| crystal | space group | case | functional | remark | result |
|---|---|---|---|---|---|
| tetragonal PtFe$_6$Ni$_7$ | P4/mmm | - | r2SCAN meta-GGA | - | density of states within about 0.4 eV of the Fermi level 0.739 states/eV per atom; spin polarisation near the Fermi level -57.17 %; largest spin moment on one atom 2.974 μB |
| tetragonal Li$_4$UO$_5$ | I4/m | (001) plane strained biaxially by +2.25% | rev-vdW-DF2 | - | energy relative to the unstrained cell 3.980 meV/atom; mean in-plane stress, positive in tension 3.015 GPa |
| Hf4Pt2In5 | P2/m | -0.75% biaxial strain in the (001) plane | r2SCAN meta-GGA | - | density of states within about 0.4 eV of the Fermi level 0.458 states/eV per atom; energy relative to the unstrained cell 1.424 meV/atom; mean in-plane stress, positive in tension -1.194 GPa |
| tetragonal Li$_4$OBr$_2$ | I4/mmm | - | HSE06 hybrid DFT | - | lattice constant a 3.906 Å; lattice constant c 13.74 Å; density 3.225 g/cm³; mean distance to the nearest neighbour 2.156 Å; shortest distance from Li to its first shell of neighbours 1.883 Å; longest distance from Li to its first shell of neighbours 1.953 Å |
| tetragonal Ti$_8$Ru$_3$Cu$_5$ | P4mm | - | r2SCAN+rVV10 | doubtful: it includes the strain energy of another functional's geometry | formation energy -0.18 eV/atom |
| orthorhombic Hf$_2$FeGe | Cmcm | - | MACE-MPA-0 (machine-learned potential) | - | lowest optical phonon at the zone centre (negative if imaginary) 54.70 cm⁻¹ |
| cubic BaMoS$_3$ | Pm$\bar{3}$m | - | HSE06 hybrid DFT | - | volume 21.6 Å³/atom |
| Mg4SSe2Te | Fmm2 | - | evGW@r2SCAN | - | median energy of the optical transitions 7.844 eV |